Calculated properties

MACE-MPA-0 (machine-learned potential) gives a Ca substitutional on Na in NaHF₂ (sodium hydrogen fluoride) [#166] (1 in 8) a substitution energy of -1.77 eV.
DFT-PBEsol gives Sc substituting for Al in wurtzite AlN [P63mc] (1 in 18) a unit cell dimension a of 3.138 Å, a cell length c of 4.996 Å, an average bond length at the dopant site (4 nearest neighbors) of 2.046 Å and a relative change in volume per atom of 1.802 %.